First-principles data

According to HSE06, Al2CaGe2 in P-3m1 (cell parameters taken from YAl2Ge2) (remark: without LO-TO splitting) has a highest zone-center phonon frequency of 317 cm⁻¹.
According to PBEsol, BeMg3Te4 in Cm (uniaxial [010] strain of -1%) (remark: without LO-TO splitting) has a highest zone-center phonon frequency of 438 cm⁻¹.
According to PBEsol, Mo3N5Nb2 in P-6m2 (remark: without LO-TO splitting) has a highest zone-center phonon frequency of 607 cm⁻¹.
According to PBEsol, ordered Mg0.5Hg0.5S in Cm (remark: without LO-TO splitting) has a highest zone-center phonon frequency of 339 cm⁻¹.
According to r²SCAN, CuGaIrMg in F-43m (remark: without LO-TO splitting) has a highest zone-center phonon frequency of 318 cm⁻¹.
At the r²SCAN level, Y2InCu3O6 in C2/m (remark: without LO-TO splitting) shows a highest zone-center phonon frequency of 673 cm⁻¹.
At the r²SCAN level, CrRh2 in Immm (cell parameters taken from MoRh2) (remark: doubtful; without LO-TO splitting) shows a highest zone-center phonon frequency of 185 cm⁻¹.
At the r2SCAN+D4 level, Ba2HgO2Br2 in C2/m (+2.4% uniaxial strain along [001]) (remark: without LO-TO splitting) shows a highest zone-center phonon frequency of 588 cm⁻¹.